compound	case	method	remark	¹¹⁵In quadrupolar coupling constant C_Q [MHz]
amorphous InGaZnO4 of low density (4.75 g/cm³)	In atom (bonded to 5 O at 2.07 to 2.19 Å), defect-free, quenched sample 3	r2SCAN with semicore states	such values missed their lab check, which had only other elements; a learned potential made the glass	253